First-principles data

Calculations on RuMnSi2 (P4/mmm) with r2SCAN meta-GGA yield a ΔEf of -0.40 eV/atom.

Calculations on Zn6AuPt2 (C2/m) with r2SCAN meta-GGA yield a 5d-projected electron count per Pt site in the occupied bands of 9.4, a barycentre of the filled part of the Pt 5d band referenced to the Fermi energy of -3.62 eV, a 5d-projected electron count per Au site in the occupied bands of 9.7, a barycentre of the filled part of the Au 5d band referenced to the Fermi energy of -5.37 eV, a 3d-projected electron count per Zn site in the occupied bands of 10 and a barycentre of the filled part of the Zn 3d band referenced to the Fermi energy of -7.82 eV.

Calculations on KRhF4 (C2/c) with r2SCAN + spin-orbit coupling yield an Eg (r2SCAN+SOC) of 1.39 eV.

With r2SCAN meta-GGA, we obtain for Sn7Pd2Ba3 (Cmmm) an unscreened free-carrier plasma energy ħω_p of 4.01 eV, a smallest principal Drude plasma energy ħω_p of 2.53 eV, a lowest plasmon frequency of 11.53 eV, a localised surface plasmon Q factor (−ε1/ε2) for 633 nm light of 0.30, a solar-weighted absorptance of an optically thick sample of 39 % and a luminous transmittance T_lum for a 10 nm thin film of 32 %.

Calculations on Na3Ag3P2 (R-3m) with r2SCAN meta-GGA yield a ΔE(VB1–VB2) of 0.00 eV.

With r2SCAN meta-GGA, we obtain for InZnPd2 (P4/mmm) a Pd-4d N(EF) per eV per Pd atom of 0.25, a Zn-3d N(EF) per eV per Zn atom of 0.007, an In-5s N(EF) per eV per In atom of 0.083 and an In-5p N(EF) per eV per In atom of 0.46.

Calculations on Cr3O8 (C2/m) with r2SCAN+U+rVV10 yield a valence-band density-of-states effective mass of 11 m_0, a 300 K effective density of valence-band states NV of 9.6e+20 per cm³ and an energy separation to the next valence band of the same spin of 0.07 eV.

With r2SCAN meta-GGA, we obtain for ordered K0.5Li0.5PO3 (C2/c) a calculated direct gap Eg^dir of 6.17 eV.

With r2SCAN+U, we obtain for C-type chromium metaphosphate (Cc) an E_VBM − E_VBM(opposite spin) of 1.00 eV and a CBM offset between the two spin channels of 0.89 eV.

Calculations on Rb2AgC2O6 (C2/m) with r2SCAN meta-GGA yield an energy separation to the next valence band of the same spin of 0.54 eV.

Calculations on Rh3MgY2Ge4 (P-4m2) with r2SCAN meta-GGA yield a density of electronic states at εF of 0.51 per eV per atom.

With HSE06 hybrid DFT, we obtain for YHPo (P-6m2) a calculated direct gap Eg^dir of 2.17 eV, a calculated Eg^SOC of 1.49 eV and a calculated Eg^dir (with SOC) of 1.58 eV.

Calculations on In2GaAlTe4 (C2) with r2SCAN+rVV10 yield a calculated direct gap Eg^dir of 0.64 eV and a calculated Eg^SOC of 0.46 eV.

With r2SCAN meta-GGA, we obtain for Zn2PdCa (Cmcm) (remark: metallic, and in good metals electrons carry most of the heat) a B/G ratio of 3.00, a speed of sound (longitudinal) of 3.81 km/s, a S-wave velocity VS of 1.83 km/s, a Debye sound velocity vD of 2.06 km/s, a θ_Debye of 231 K and a κph,min of 0.59 W/m·K.

With r2SCAN meta-GGA, we obtain for Hf2Se3 (C2/c) an atomic volume of 22.4 Å3/atom.

Calculations on CaFe3O13P3 (P21/m) with r2SCAN+U yield a zz component of the Ca electric-field-gradient tensor in its principal axis system of -1.85 ×10²¹ V/m², an EFG asymmetry parameter η at the Ca site of 0.76, a Ca quadrupolar coupling magnitude of 1.82 MHz and a Ca NQR frequency ν_NQR (highest line) of 0.367 MHz.

With r2SCAN+rVV10, we obtain for NbAuK2Se4 (Fddd) a 3p-projected electron count per K site in the occupied bands of 6.0, a centre of gravity of the occupied K 3p states with respect to the top of the valence band of -13.76 eV, a 5d-projected electron count per Au site in the occupied bands of 9.6, a centre of gravity of the occupied Au 5d states with respect to the top of the valence band of -3.70 eV, a 4d-projected electron count per Nb site in the occupied bands of 4.1 and a 4p-projected electron count per Se site in the occupied bands of 4.6.

Calculations on MgVRh2 (P4/mmm) with r2SCAN meta-GGA yield a ρλ along the worst axis of 20.8 ×10⁻¹⁶ Ω m².

Calculations on UPO4F2 (Pmmn) with HSE06 hybrid DFT yield a calculated band gap of 4.13 eV.

Calculations on Ca2ZnRhO6 (C2/m) with r2SCAN meta-GGA yield a net magnetization of 0.00 μB per atom.

Calculations on HgPdSe2 (C2/m) with r2SCAN+rVV10 shifted to the HSE06 gap yield a zero-frequency electronic refractive index of 3.40, an optical dielectric constant of 11.5, a real part of the complex refractive index at 589 nm of 4.67, a birefringence in the long-wavelength limit of 0.406, a 589 nm birefringence of 1.132 and an energy at which direct absorption first reaches 1 per micrometre of 1.95 eV.

With r2SCAN+rVV10, we obtain for Li2CsI3 (P-4m2) an electron density-of-states effective mass of 0.63 m_0, an effective DOS Nc (T = 300 K) of 1.3e+19 per cm³, an energy difference between the first and second conduction bands of 0.09 eV, a hole effective mass of 2.9 m_0, a valence-band density-of-states effective mass of 12 m_0 and a 300 K effective density of valence-band states NV of 1.1e+21 per cm³.

Calculations on Y3GaAl3 (Imm2) with r2SCAN meta-GGA yield a ħω_p of 3.75 eV, a root mean square (RMS) electron velocity on the Fermi surface of 5.01 ×10⁵ m/s, a ρ0λ product of 18.3 ×10⁻¹⁶ Ω m², a lowest plasma frequency ωp of 2.43 eV, a max. plasma freq. of 4.94 eV and a product of bulk resistivity and mean free path (ρ0λ) along the optimal axis of 11.2 ×10⁻¹⁶ Ω m².

With r2SCAN meta-GGA, we obtain for Pt4CuGa (C2/m) a density of electronic states at εF of 0.44 per eV per atom.

Calculations on C21H24O11 (P1) with r2SCAN+rVV10 shifted to the HSE06 gap yield a zero-frequency electronic refractive index of 1.62, an optical dielectric constant of 2.63, a real part of the complex refractive index at 589 nm of 1.65, a birefringence in the long-wavelength limit of 0.167, a 589 nm birefringence of 0.200 and an Abbe number of 29.

With r2SCAN+rVV10, we obtain for CsRbHCl (R3m) a conduction-band effective mass parallel to the ab plane of 0.52 m_0 and a me*[001] of 0.57 m_0.

Calculations on Na6VBr8 (Fm-3m) with r2SCAN+U+rVV10 yield a net magnetization of 0.20 μB per atom.

With r2SCAN meta-GGA, we obtain for AuV3N (Imma) a ħω_p of 2.65 eV, a root mean square (RMS) electron velocity on the Fermi surface of 2.49 ×10⁵ m/s, a ρ0λ product of 18.5 ×10⁻¹⁶ Ω m², a lowest plasma frequency ωp of 1.67 eV, a max. plasma freq. of 3.04 eV and a product of bulk resistivity and mean free path (ρ0λ) along the optimal axis of 14.0 ×10⁻¹⁶ Ω m².

Calculations on In5Pd2Sr (Immm) with r2SCAN meta-GGA yield a bulk modulus of 66 GPa.

With r2SCAN meta-GGA, we obtain for Zn3Mg2Ba3 (Cmcm) a ΔEf of -0.14 eV/atom.

Calculations on RuCoW (Ima2) with r2SCAN meta-GGA yield an atomic volume of 13.2 Å3/atom.

With r2SCAN meta-GGA, we obtain for Pt3CaO4 (Pm-3n) a Ca-3d N(EF) per eV per Ca atom of 0.006, a Pt-5d N(EF) per eV per Pt atom of 0.26 and an O-2p N(EF) per eV per O atom of 0.032.